Calculated properties

HSE12 predicts that rhombohedral Sn4CdSeTe4 [R3m] (on the lattice of Sn4GeSeTe4) has a theoretical band gap of 0.31 eV. LDA gives trigonal Pd2GaAl2 [P-3m1] a theoretical band gap of 0.00 eV. DD-PBE0+SOC predicts that monoclinic Lu2B2O4SeS [Cm] has a theoretical band gap of 4.36 eV. HSE06 predicts that MnCr2Se4 [P-1] (-3% biaxial strain in the (001) plane) has a theoretical band gap of 0.94 eV. When MoAs2 (C2/m) is measured, the band gap is 0 eV (a metal, no gap). LDA predicts that monoclinic MoAs2 [C2/m] (started as C2) has a theoretical band gap of 0.00 eV. AM05+U predicts that SnAlF5 [Immm] has a theoretical band gap of 3.90 eV. HISS gives Cs4RbCuO2Te [P4/mmm] (+2.25% shear strain between [110] and [001]) a theoretical band gap of 2.45 eV. HISS predicts that Pt3S4Te2 [C2/m] has a theoretical band gap of 0.71 eV. PBE0 gives trigonal MgLaAuP2 [P3m1] a theoretical band gap of 1.47 eV. HSE06 gives BaSrSeSO8 [P3m1] (-1% biaxial strain in the (10-10) plane) a theoretical band gap of 6.24 eV. HISS predicts that rhombohedral SrZn2Ga [R-3m] has a theoretical band gap of 0.00 eV. PBEsol predicts that tetragonal V3NbRu2 [P4/mmm] has a theoretical band gap of 0.00 eV. TASK predicts that orthorhombic InAlSb2 [Pmm2] has a theoretical band gap of 1.39 eV. r2SCAN gives tetragonal Ti2ZnGe [P4/mmm] a theoretical band gap of 0.00 eV. DD-PBE0 gives half-Heusler HfRhSb a theoretical band gap of 1.41 eV. r2SCAN predicts that orthorhombic CdHgZn3S5 [Imm2] (on the lattice of CdHgZn3Se5) has a theoretical band gap of 1.11 eV. WC gives cubic Sc6SnSiO2 [Fm-3m] a theoretical band gap of 0.00 eV. r2SCAN gives tetragonal Cu3Ag [I4/mmm] (on the lattice of Pd3Ag) a theoretical band gap of 0.00 eV. LDA predicts that Zr2CuAs4 [P-4m2] (+1.5% biaxial strain in the (001) plane, other dimensions held) has a theoretical band gap of 0.00 eV. HSE12 predicts that orthorhombic SnTaGe2 [Pmc2_1] has a theoretical band gap of 0.00 eV. HSE06 gives hexagonal SnHgSe2 [P6_3mc] a theoretical band gap of 0.61 eV. HSE06 predicts that Sc2RhPt [P4/mmm] has a theoretical band gap of 0.00 eV. r2SCAN predicts that triclinic RaSnCl3F3 [P1] has a theoretical band gap of 4.13 eV. HSE06 gives LaCuZn2Al [Imm2] a theoretical band gap of 0.00 eV.